{"compound": "Pt5GaAs", "space_group": "P4/mmm", "method": "WC", "N(E) within ~0.4 eV of E_F [states/eV per atom]": 0.238}